DFT results

Sn₂GeSi (C2/m)
functional: RPBE+D3
remark: doubtful: it includes the strain energy of another functional's geometry
formation energy: 0.12 eV/atom